Calculated properties

1. unsupported (110) nanosheet of 5 cation layers taken from the Pbcn polymorph of TiO2 (isostructural with α-PbO2), Miller indices referred to a 4.5 × 5.5 × 4.9 Å cell, clean surface: PBEsol on r²SCAN+rVV10 geometries (remark: not checked against measurements; these methods wrongly put other TiO2 phases below rutile) formation energy from the bulk rutile polymorph (P42/mnm) 202.5 meV per cation, parent-crystal energy referenced to the bulk P42/mnm rutile phase -23.0 meV per cation